When an O atom (bonded to 2 Ga and 2 Zn; 3.24 Å from the defect) at an O vacancy holding two H (charge +2; as one H on metal and a hydroxyl; the missing O was bonded to 4 Zn; nearest metals Zn at 1.8 Å, Zn at 2.1 Å, Zn at 2.7 Å, Zn at 2.9 Å and Ga at 3.5 Å) in amorphous InGaZnO_x (In/Ga/Zn molar ratio 1/3/6) is calculated with HSE06 on r²SCAN geometries (remark: such values missed their lab check; a learned potential made the glass), the ¹⁷O C_Q is 3.44 MHz.
We ran r²SCAN on an O atom (bonded to 2 Ga and 1 Zn; 3.03 Å from the defect) at interstitial H (charge -1; as H on metal; nearest metals Zn at 1.6 Å, Zn at 1.6 Å, Ga at 2.7 Å, Ga at 3.0 Å and Ga at 3.4 Å) in non-crystalline Ga-Zn oxide of metal composition Ga:Zn = 1:1 (remark: such values missed their lab check; a learned potential made the glass; usually not the lowest form at this charge; includes a lasting rearrangement of the glass) and found that its ¹⁷O C_Q is 5.14 MHz and its quadrupolar asymmetry parameter η_Q is 0.69.
When an O atom (bonded to 3 Ga; 3.58 Å from the defect) at an O vacancy (charge +2; the missing O was bonded to 3 Ga; nearest metals Ga at 2.4 Å, Ga at 2.7 Å, Ga at 2.8 Å, Ga at 3.0 Å and Ga at 3.0 Å) in amorphous Ga2O3 (a-Ga2O3) is calculated with r²SCAN (remark: such values missed their lab check; a learned potential made the glass), the ¹⁷O C_Q is 5.43 MHz and the quadrupolar asymmetry parameter η_Q is 0.56.
We ran LAK on r²SCAN geometries on an O atom (bonded to 1 In and 2 Zn; 3.91 Å from the defect) at an O vacancy with one H 3.6 Å away (charge -1; as H on metal; the missing O was bonded to 1 Ga and 3 Zn; the metals nearest to the vacant site are Zn at 1.2 Å, Ga at 1.6 Å, Zn at 2.4 Å, Ga at 3.0 Å and Ga at 3.5 Å) in amorphous In-Ga-Zn oxide (In:Ga:Zn = 1:3:2) (remark: such values missed their lab check; a learned potential made the glass; metals trap two of the electrons, and in HSE06 such forms are almost never as stable as charge +1) and found that its ¹⁷O C_Q is 4.77 MHz.
When an O atom (bonded to 2 In and 2 Ga; 2.94 Å from the defect) at interstitial H (charge -1; as a hydroxyl; nearest metals Ga at 2.4 Å, In at 2.7 Å, Ga at 2.8 Å, Ga at 3.0 Å and Ga at 3.0 Å) in amorphous In-Ga-Zn oxide (In:Ga:Zn = 3:2:1) is calculated with r²SCAN (remark: such values missed their lab check; a learned potential made the glass; metals trap two of the electrons, and in HSE06 such forms are almost never as stable as charge +1), the ¹⁷O C_Q is -3.53 MHz and the quadrupolar asymmetry parameter η_Q is 0.17.
When an O atom (bonded to 3 Ga; 2.87 Å from the defect) at interstitial H (charge -1; as H on metal; nearest metals Ga at 1.6 Å, In at 2.3 Å, Ga at 3.0 Å, In at 3.1 Å and Ga at 3.2 Å) in non-crystalline In-Ga oxide of metal composition In:Ga = 1:5 is calculated with HSE06 on r²SCAN geometries (remark: such values missed their lab check; a learned potential made the glass; usually not the lowest form at this charge), the ¹⁷O C_Q is 5.21 MHz.
We ran LAK on r²SCAN geometries on an O atom (bonded to 2 In and 1 Ga; 2.62 Å from the defect) at interstitial H (charge +1; as a hydroxyl; nearest metals Ga at 2.5 Å, In at 2.5 Å, Ga at 2.7 Å, In at 2.7 Å and Ga at 3.0 Å) in amorphous In-Ga oxide (In:Ga = 3:1) (remark: such values missed their lab check; a learned potential made the glass; includes a lasting rearrangement of the glass) and found that its ¹⁷O C_Q is 3.81 MHz.
We ran r²SCAN on an O atom (bonded to 4 Zn; 3.91 Å from the defect) at interstitial H (charge +1; as a hydroxyl; nearest metals Zn at 2.3 Å, Zn at 2.4 Å, Zn at 2.5 Å, Zn at 2.8 Å and In at 3.3 Å) in non-crystalline In-Zn oxide of metal composition In:Zn = 1:3 (remark: such values missed their lab check; a learned potential made the glass; includes a lasting rearrangement of the glass) and found that its ¹⁷O C_Q is 2.37 MHz and its quadrupolar asymmetry parameter η_Q is 0.18.
We ran LAK on r²SCAN geometries on an O atom (bonded to 2 In and 1 Ga; 2.68 Å from the defect) at interstitial H (charge -1; as a hydroxyl; nearest metals Zn at 2.6 Å, In at 2.6 Å, Ga at 2.6 Å, Zn at 2.6 Å and Ga at 2.7 Å) in amorphous InGaZnO_x (In/Ga/Zn molar ratio 5/1/3) (remark: such values missed their lab check; a learned potential made the glass; it may ionize in a larger cell; metals trap two of the electrons, and in HSE06 such forms are almost never as stable as charge +1; includes a lasting rearrangement of the glass; the sign means little, as η is near 1) and found that its ¹⁷O C_Q is 4.80 MHz.
When an O atom (bonded to 2 In and 2 Zn; 2.98 Å from the defect) at an O vacancy holding one H (charge +1; as H on metal; the missing O was bonded to 4 In; nearest metals In at 2.1 Å, In at 2.2 Å, In at 2.4 Å, In at 2.7 Å and Zn at 3.0 Å) in amorphous InGaZnO_x (In/Ga/Zn molar ratio 2/1/3) is calculated with LAK on r²SCAN geometries (remark: such values missed their lab check; a learned potential made the glass), the ¹⁷O C_Q is 2.70 MHz.
When an O atom (bonded to 4 In; 3.46 Å from the defect) at an O vacancy (charge 0; the missing O was bonded to 4 In; nearest metals In at 1.9 Å, In at 1.9 Å, In at 2.3 Å, In at 2.4 Å and In at 3.8 Å) in non-crystalline In-Zn oxide of metal composition In:Zn = 5:1 is calculated with LAK on r²SCAN geometries (remark: such values missed their lab check; a learned potential made the glass; it may ionize in a larger cell), the ¹⁷O C_Q is 2.67 MHz.
When an O atom (bonded to 3 Ga; 3.53 Å from the defect) (the lower in coupling of 2 such) at interstitial H (charge -1; as a hydroxyl; nearest metals Ga at 2.4 Å, Ga at 2.6 Å, Ga at 2.7 Å, Zn at 3.0 Å and Ga at 3.2 Å) in non-crystalline Ga-Zn oxide of metal composition Ga:Zn = 5:1 is calculated with HSE06 on r²SCAN geometries (remark: such values missed their lab check; a learned potential made the glass; metals trap two of the electrons), the ¹⁷O C_Q is 5.05 MHz.
When an O atom (bonded to 4 In; to 3 In without the defect; 2.93 Å from the defect) at an O vacancy (charge +2; the missing O was bonded to 2 In and 2 Zn; nearest metals In at 2.0 Å, In at 2.2 Å, Zn at 2.6 Å, Zn at 2.9 Å and Zn at 3.1 Å) in amorphous In-Ga-Zn oxide (In:Ga:Zn = 3:1:1) is calculated with r²SCAN (remark: such values missed their lab check; a learned potential made the glass; includes a lasting rearrangement of the glass), the ¹⁷O C_Q is 3.75 MHz and the quadrupolar asymmetry parameter η_Q is 0.58.
When an O atom (bonded to 3 In and 1 Ga; 2.87 Å from the defect) at interstitial H (charge -1; as a hydroxyl; nearest metals Ga at 2.4 Å, Ga at 2.5 Å, In at 2.6 Å, In at 2.7 Å and Zn at 3.2 Å) in amorphous InGaZnO_x (In/Ga/Zn molar ratio 3/1/2) is calculated with LAK on r²SCAN geometries (remark: such values missed their lab check; a learned potential made the glass; it may ionize in a larger cell; metals trap two of the electrons, and in HSE06 such forms are almost never as stable as charge +1), the ¹⁷O C_Q is -1.12 MHz.
We ran HSE06 on r²SCAN geometries on an O atom (bonded to 1 Ga and 3 Zn; 3.11 Å from the defect) at interstitial H (charge +1; as a hydroxyl; nearest metals Ga at 2.4 Å, Zn at 2.5 Å, Zn at 2.5 Å, Zn at 2.7 Å and Zn at 2.7 Å) in non-crystalline Ga-Zn oxide of metal composition Ga:Zn = 1:2 (remark: such values missed their lab check; a learned potential made the glass; includes a lasting rearrangement of the glass) and found that its ¹⁷O C_Q is -3.12 MHz.
When an O atom (bonded to 2 Ga and 1 Zn; 3.01 Å from the defect) at interstitial H (charge -1; as H on metal; nearest metals Zn at 1.6 Å, In at 1.9 Å, Ga at 3.4 Å, Zn at 3.5 Å and Zn at 3.5 Å) in amorphous InGaZnO_x (In/Ga/Zn molar ratio 2/1/2) is calculated with r²SCAN (remark: such values missed their lab check; a learned potential made the glass; usually not the lowest form at this charge), the ¹⁷O C_Q is 4.82 MHz and the quadrupolar asymmetry parameter η_Q is 0.42.
When an O atom (bonded to 3 In and 1 Ga; 3.02 Å from the defect) at interstitial H (charge -1; as a hydroxyl; nearest metals Ga at 2.4 Å, In at 2.5 Å, In at 2.7 Å, In at 2.9 Å and In at 3.0 Å) in non-crystalline In-Ga oxide of metal composition In:Ga = 2:1 is calculated with LAK on r²SCAN geometries (remark: such values missed their lab check; a learned potential made the glass; the structure isn't a minimum in HSE06; it may ionize in a larger cell; metals trap two of the electrons, and in HSE06 such forms are almost never as stable as charge +1), the ¹⁷O C_Q is 2.73 MHz.
We ran HSE06 on r²SCAN geometries on an O atom (bonded to 1 In and 2 Ga; 3.95 Å from the defect) at an O vacancy holding one H (charge -1; as H on metal; the missing O was bonded to 2 In and 2 Ga; nearest metals In at 1.6 Å, In at 2.1 Å, Ga at 2.2 Å, Ga at 2.3 Å and Zn at 3.4 Å) in amorphous InGaZnO_x (In/Ga/Zn molar ratio 2/3/1) (remark: such values missed their lab check; a learned potential made the glass; metals trap two of the electrons, and in HSE06 such forms are almost never as stable as charge +1) and found that its ¹⁷O C_Q is 6.10 MHz.
We ran LAK on r²SCAN geometries on an O atom (bonded to 1 In, 1 Ga and 1 Zn; 3.17 Å from the defect) at an O vacancy (charge +2; the missing O was bonded to 2 Ga and 1 Zn; nearest metals Zn at 2.1 Å, Ga at 2.3 Å, Ga at 2.9 Å, Ga at 3.0 Å and Zn at 3.7 Å) in amorphous InGaZnO_x (In/Ga/Zn molar ratio 1/2/1) (remark: such values missed their lab check; a learned potential made the glass; the sign means little, as η is near 1) and found that its ¹⁷O C_Q is -4.56 MHz.
We ran r²SCAN on an O atom (bonded to 2 In, 1 Ga and 1 Zn at 1.90 to 2.15 Å) in amorphous InGaZnO4 generated with a cooling rate of 3 K/ps (defect-free, quenched sample 6) (remark: such values missed their lab check; a learned potential made the glass) and found that its ¹⁷O C_Q is -2.07 MHz and its quadrupolar asymmetry parameter η_Q is 0.40.
We ran LAK on r²SCAN geometries on an O atom (bonded to 3 In and 1 Zn; 2.75 Å from the defect) at an O vacancy with one H 3.8 Å away (charge -1; as H on metal; the missing O was bonded to 3 In and 1 Zn; the metals nearest to the vacant site are Zn at 1.8 Å, In at 1.8 Å, In at 2.2 Å, Zn at 2.9 Å and In at 3.2 Å) in non-crystalline In-Zn oxide of metal composition In:Zn = 2:1 (remark: such values missed their lab check; a learned potential made the glass; it may ionize in a larger cell; metals trap two of the electrons, and in HSE06 such forms are almost never as stable as charge +1) and found that its ¹⁷O C_Q is -1.75 MHz.
When an O atom (bonded to 1 In and 3 Ga; 2.69 Å from the defect) at interstitial H (charge -1; as a hydroxyl; nearest metals Ga at 2.5 Å, Ga at 2.5 Å, Ga at 2.5 Å, Ga at 2.6 Å and In at 2.8 Å) in non-crystalline In-Ga oxide of metal composition In:Ga = 1:2 is calculated with r²SCAN (remark: such values missed their lab check; a learned potential made the glass; metals trap two of the electrons, and in HSE06 such forms are almost never as stable as charge +1; includes a lasting rearrangement of the glass), the ¹⁷O C_Q is 2.08 MHz and the quadrupolar asymmetry parameter η_Q is 0.78.
We ran r²SCAN on an O atom (bonded to 4 In; 3.75 Å from the defect) at interstitial H (charge +1; as a hydroxyl; nearest metals Ga at 2.6 Å, In at 2.6 Å, In at 2.8 Å, In at 3.0 Å and In at 3.3 Å) in amorphous InGaZnO_x (In/Ga/Zn molar ratio 4/1/1) (remark: such values missed their lab check; a learned potential made the glass; the structure isn't a minimum in HSE06; includes a lasting rearrangement of the glass) and found that its ¹⁷O C_Q is -3.23 MHz and its quadrupolar asymmetry parameter η_Q is 0.05.
When an O atom (neighbours In at 2.15 Å (which has 5 O), In at 2.16 Å (6 O), In at 2.25 Å (4 O), In at 2.34 Å (5 O); 2.33 Å from the defect) at an O vacancy (charge 0; the missing O was bonded to 4 In; nearest metals In at 1.7 Å, In at 2.2 Å, In at 2.3 Å, In at 2.6 Å and In at 3.8 Å) in amorphous In2O3 (a-In2O3) is calculated with r²SCAN (remark: such values missed their lab check; a learned potential made the glass; it may ionize in a larger cell; includes a lasting rearrangement of the glass), the ¹⁷O C_Q is -2.90 MHz and the quadrupolar asymmetry parameter η_Q is 0.25.
We ran HSE06 on r²SCAN geometries on an O atom (bonded to 1 Ga and 3 Zn; to 1 Ga and 2 Zn without the defect; 2.66 Å from the defect) at an O vacancy holding two H (charge +2; as one H on metal and a hydroxyl; the missing O was bonded to 1 In, 1 Ga and 1 Zn; nearest metals Ga at 2.1 Å, Zn at 2.2 Å, In at 2.7 Å, Ga at 2.8 Å and Zn at 3.1 Å) in amorphous InGaZnO_x (In/Ga/Zn molar ratio 1/4/1) (remark: such values missed their lab check; a learned potential made the glass) and found that its ¹⁷O C_Q is -2.83 MHz.
We ran LAK on r²SCAN geometries on an O atom (bonded to 1 In and 2 Zn; 3.73 Å from the defect) at interstitial H (charge -1; as a hydroxyl; nearest metals Zn at 2.3 Å, In at 2.4 Å, Zn at 2.5 Å, Zn at 2.6 Å and In at 3.1 Å) in amorphous In-Zn oxide (In:Zn = 1:2) (remark: such values missed their lab check; a learned potential made the glass; it may ionize in a larger cell; metals trap two of the electrons, and in HSE06 such forms are almost never as stable as charge +1; includes a lasting rearrangement of the glass) and found that its ¹⁷O C_Q is 4.33 MHz.
We ran r²SCAN on an O atom (bonded to 2 Ga and 1 Zn; 3.20 Å from the defect) at an O vacancy with one H 2.0 Å away (charge -1; as H on metal; the missing O was bonded to 2 Ga and 2 Zn; the metals nearest to the vacant site are Ga at 1.5 Å, Zn at 1.6 Å, Ga at 2.0 Å, Zn at 2.7 Å and Zn at 2.8 Å) in amorphous Ga-Zn oxide (Ga:Zn = 2:1) (remark: such values missed their lab check; a learned potential made the glass; metals trap two of the electrons) and found that its ¹⁷O C_Q is 5.36 MHz and its quadrupolar asymmetry parameter η_Q is 0.30.